[r2SCAN] Zr5Ti4Ir4(101) surface (I4/m, no. 87), 4.0 Å thick film: surface energy = 2.00 J/m2
[PBEsol] ZrV19Mo4Si8 (I-4m2, no. 119): DOS near E_F (about ±0.4 eV) = 1.075 states/eV per atom